DFT (r2SCAN) predicts that an O atom (neighbours In at 2.03 Å (which has 5 O), In at 2.04 Å (5 O), In at 2.36 Å (6 O); 3.99 Å from the defect) at an O vacancy (charge 0; the missing O was bonded to 1 In, 1 Ga and 2 Zn; nearest metals In at 1.6 Å, Zn at 1.8 Å, Ga at 2.3 Å, Zn at 2.8 Å and Ga at 3.4 Å) in amorphous InGaZnO4 (cooled at 270 K/ps) (remark: such values missed their lab check; a learned potential made the glass) has a ¹⁷O quadrupolar coupling constant C_Q of 3.90 MHz and an asymmetry parameter of the nuclear quadrupole interaction of 0.38.